Simulation summary

| formula | system | method | remark | Bader charge q of the indium atom [e] | total ligand charge by Bader partitioning [e] | outward relaxation of the In atom [Å] | shortest In–surface bond length [Å] | remaining surface coordination of the In atom, ligands excluded |
|---|---|---|---|---|---|---|---|---|
| fluorine-terminated bixbyite-type In$_{2}$O$_{3}$(111) with a F surface density of 3.4 nm⁻² | top In atom (originally bonded to 3 O and 3 F) carrying 3 OiPr (the surface has 3 F fewer), surface area of 1.78 nm² per cell | r²SCAN+rVV10 | a state may be metastable | 1.96 | -1.92 | 0.17 | 2.13 | 3 |